Nb3Pt(100) deposited on SrO(100) | r2SCAN+rVV10 (remark: this method failed a lab check: work of separation) | work of separation: 1.69 J/m²